First-principles data

## FePtAl (Cmcm, orthorhombic)
r2SCAN results
elastic constant (C11): 226 GPa
elastic constant (C12): 143 GPa
elastic constant (C13): 186 GPa
elastic constant (C22): 293 GPa
elastic constant (C23): 102 GPa
elastic constant (C33): 296 GPa